Calculated properties

Formula & Symmetry & Method & Scattering efficiency of the strongest Raman line above 50 cm⁻¹ [10⁻⁹ per cm and steradian] & Scattering efficiency of all the Raman lines above 50 cm⁻¹, longitudinal ones aside [10⁻⁹ per cm and steradian] & Share of the strongest Raman line in the spectrum's area [%] & Highest vibration at Γ, without the longitudinal shift [cm⁻¹] \\
\hline
hexagonal Ni₂BaRaO₆ & P-6m2 & r2SCAN meta-GGA & 1167.6 & 3340.4 & 35 & 644 \\